Computed values

Q: What does r2SCAN+D3 give for Mg(OH)₂·H₂O (P2₁)?
A: The energy of formation is -1.56 eV/atom.

Q: What does r2SCAN+rVV10 give for LiAg₅I₆ (P3m1)?
A: The energy of formation is -0.44 eV/atom.

Task: estimate the r2SCAN result for CaBi₂ (Cmcm).
Answer: density 8.13 g/cm³, energy above competing phases 7 meV/atom, cohesive energy 2.84 eV/atom and states at Fermi level 0.29 per eV per atom

Q: What does r2SCAN give for Sr3Ir2O9 (Cm)?
A: The largest atomic moment is 0.94 μB, the magnetisation is 0.00 T and the lead of parallel spins over the best other order is -126 meV per magnetic atom.